An O atom (neighbours Ga at 1.87 Å (which has 5 O), Ga at 1.87 Å (4 O), Ga at 1.96 Å (5 O)) in reduced-density amorphous InGaZnO4 (ρ = 4.75 g cm⁻³) (defect-free, quenched sample 7, 1 eV broadening, energy scale calibrated to ZnO's measured peak) was studied in r2SCAN with half a core hole (remark: such values missed their lab check; a learned potential made the glass), where its leading-edge position of the O K-edge XAS at σ_abs = 0.25 Mb equals 533.46 eV, its E_centroid (O K-edge XAS, 528–548 eV) equals 539.28 eV, its energy of the 1st of 2 peaks in the oxygen K-edge X-ray absorption spectrum equals 537.6 eV and its O K-edge XAS peak position (peak 2 of 2) equals 538.9 eV.